Task: estimate the HSE result for Co₃Au₃Sn₂ (space group Pm).
Answer: density of electronic states g(E) within roughly 0.4 eV on either side of the Fermi level 0.279 states/eV per atom and maximum local spin moment 1.894 μB

Task: estimate the r²SCAN-L result for LaFe2Si2N (space group Cmmm) (remark: not the ground state).
Answer: net magnetization 0.00 μB/atom

Task: estimate the TASK result for gallium arsenate (space group P2₁/c).
Answer: average electron effective mass 0.33 m0

Q: What does GGA-PBEsol give for Ca3CdO4 (space group Pmmm)?
A: The average electron effective mass is 0.34 m0.

Task: estimate the HSE result for CsICl₆ (space group R3̄) (under biaxial strain of -1.5% in the (0001) plane).
Answer: strain perpendicular to the (0001) plane 0.649 %

Task: estimate the TM result for Pb3NiN2O (space group P4/mmm).
Answer: calculated band gap 0.00 eV

Q: What does LDA give for Mn₂GeCl₆ (space group C2/m)?
A: The calculated band gap is 1.75 eV.

Task: estimate the r²SCAN result for TaMoRh₂ (space group P4/mmm) (pressure: 5 GPa).
Answer: average volume per atom 14.8 A^3/atom

Task: estimate the PBEsol+U result for TbPtC₂ (space group Amm2).
Answer: net magnetization 1.54 μB/atom

Q: What does r²SCAN give for AlB2-type tantalum diboride (space group P6/mmm) (+3.6% axial strain in the [112̄0] direction)?
A: The wavenumber of the lowest-lying optical phonon at the Brillouin zone centre (negative if imaginary) is 350.2 cm⁻¹.

Task: estimate the HSE result for CaLaIrZn (space group Amm2) (-1.5% uniaxial strain along [001]).
Answer: average volume per atom 24.8 A^3/atom

Task: estimate the PET-OMat-S (machine-learned potential) result for HfTi3WC5 (space group R3m) (remark: without LO-TO splitting).
Answer: maximum zone-center phonon frequency (no LO-TO splitting) 703 cm⁻¹